DFT (LDA) run on rubidium lithium chloride (RbLiCl2) (Cmcm), (100) surface plane, film thickness 10.2 Å finished: theoretical E_gap = 4.2 eV
MACE-MPA-0 (machine-learned potential) run on Mg2ScZn (P4mm) finished: Hill-averaged shear modulus GH = 25.57 GPa, Hill-averaged Young's modulus = 64.66 GPa, c11 = 75.29 GPa, c12 = 21.51 GPa, c13 = 40.77 GPa, c33 = 55.33 GPa
hybrid DFT (HSE06) run on Mg2Ga2AlVS6Se2 (Cm) finished: theoretical E_gap = 2.2 eV
DFT-PBEsol run on LaCo2SiP (I4mm) finished: incompressibility = 128 GPa
BEEF-vdW run on intermetallic Sr2CaAg2 (P4/mbm), neutral Ag self-interstitial, 30-site supercell finished: electronic density of states near the Fermi level (within about 0.4 eV) = 0.669 states/eV per atom
DFT-PBEsol run on intermetallic TaVW4 (P4/mmm) finished: theoretical E_gap = 0.0 eV
DFT-PBEsol run on intermetallic Pt2Ni5 (I4/mmm) finished: electronic density of states near the Fermi level (within about 0.2 eV) = 1.635 states/eV per atom, spin polarization P close to the Fermi level = -65.06 %, Hill-averaged shear modulus GH = 91.75 GPa, Hill-averaged Young's modulus = 244.1 GPa, c11 = 381.0 GPa, c12 = 162.2 GPa
DFT (r2SCAN) run on Y3AuZn2AlGa2 (Amm2) finished: ΔEf = -0.7 eV atom⁻¹